Calculated properties

scalar-relativistic PBE0 gives an isolated neutral Tc–Sb atom pair (lowest-energy state found, with respect to the isolated atoms) (remark: not checked against measurements) a pair potential V(r) at r = 1.4 Å of 47.37 eV, a pair potential V(r) at r = 1.5 Å of 30.85 eV, a pair potential V(r) at r = 1.6 Å of 19.33 eV, a pair potential V(r) at r = 1.8 Å of 6.304 eV, a pair potential V(r) at r = 2 Å of 0.678 eV and a pair potential V(r) at r = 2.2 Å of -1.492 eV.